Computed values

| formula | functional | valence band offset Ev(InF3) − Ev(CuGaS2) [eV] | conduction band offset Ec(InF3) − Ec(CuGaS2) [eV] |
|---|---|---|---|
| rhombohedral InF3(10-14)/tetragonal CuGaS2(110) interface, coincidence cell 2 | r²SCAN+rVV10 with HSE06 band edges | -4.47 | -0.220 |